- Ga3LiNa2S3Se3 [P31m, trigonal], (10-10) facet, 16.7 Å film: HSE06@PBE (remark: doubtful: the cells may differ in a second way, such as a distortion that only some of them made, so their differences needn't come from the stated change) calculated band gap Eg 2.70 eV
- NbSSe [R3m]: LDA (VWN) calculated band gap Eg 0.00 eV
- Cd2MgO3 [P3m1, trigonal], (11-20) facet, 5.2 Å film: DFT-r2SCAN calculated band gap Eg 1.56 eV
- ordered Ge0.5Si0.5O2 [Cmmm, orthorhombic], (100) facet, 12.1 Å film: DFT-PBEsol calculated band gap Eg 2.82 eV